Q: What does r²SCAN+rVV10 give for the (001) face of InGaBi2 (No. 115)?
A: The work function φ is 4.45 eV.